Simulation summary

Crystal & Space group & Theory & Result \\
\hline
SnBiSb2 & R-3m, No. 166 & r²SCAN+rVV10 & orbital-resolved DOS at E_F for Sn 5s (eV⁻¹ per Sn atom) 0.16; orbital-resolved DOS at E_F for Sn 5p (eV⁻¹ per Sn atom) 0.24; orbital-resolved DOS at E_F for Bi 6s (eV⁻¹ per Bi atom) 0.063; orbital-resolved DOS at E_F for Bi 6p (eV⁻¹ per Bi atom) 0.34; orbital-resolved DOS at E_F for Sb 5s (eV⁻¹ per Sb atom) 0.035; orbital-resolved DOS at E_F for Sb 5p (eV⁻¹ per Sb atom) 0.54 \\
La2PtTe & R-3m, No. 166 & r²SCAN+rVV10 & orbital-resolved DOS at E_F for La 5d (eV⁻¹ per La atom) 0.52; orbital-resolved DOS at E_F for La 4f (eV⁻¹ per La atom) 0.061; orbital-resolved DOS at E_F for Pt 5d (eV⁻¹ per Pt atom) 0.033; orbital-resolved DOS at E_F for Te 5s (eV⁻¹ per Te atom) 0.010; orbital-resolved DOS at E_F for Te 5p (eV⁻¹ per Te atom) 0.078 \\
SrCo2As2 & I4/mmm, No. 139 & r2SCAN & orbital-resolved DOS at E_F for Sr 4d (eV⁻¹ per Sr atom) 0.33; orbital-resolved DOS at E_F for Co 3d (eV⁻¹ per Co atom) 0.71; orbital-resolved DOS at E_F for As 4s (eV⁻¹ per As atom) 0.021; orbital-resolved DOS at E_F for As 4p (eV⁻¹ per As atom) 0.29 \\
La3In2Ga2 & C2/m, No. 12 & r2SCAN & orbital-resolved DOS at E_F for La 5d (eV⁻¹ per La atom) 0.95; orbital-resolved DOS at E_F for La 4f (eV⁻¹ per La atom) 0.064; orbital-resolved DOS at E_F for In 5s (eV⁻¹ per In atom) 0.018; orbital-resolved DOS at E_F for In 5p (eV⁻¹ per In atom) 0.36; orbital-resolved DOS at E_F for Ga 4s (eV⁻¹ per Ga atom) 0.018; orbital-resolved DOS at E_F for Ga 4p (eV⁻¹ per Ga atom) 0.21 \\